DFT results

r2SCAN predicts that intergranular diffusion of O along the Σ5 (210)[001] symmetrical tilt boundary in fcc Au (remark: this method missed its lab check) has a segregation energy from its most stable site in bulk Au (negative if bound) of -0.54 eV.